DFT-r2SCAN predicts that the strontium rhodium iridium germanide SrRhIrGe$_2$ [I$\bar{4}$m2] (+1% biaxial strain in the (110) plane) has a strain perpendicular to the (110) plane of -0.438 %.
DFT-r2SCAN gives intermetallic Pt$_5$NiZn$_4$ [P4/mmm] a near-Fermi-level density of states (DOS, window half-width ≈ 0.2 eV) of 0.406 states/eV per atom, a spin polarization near the Fermi level of -28.63 % and a maximum local spin moment of 0.928 Bohr magnetons.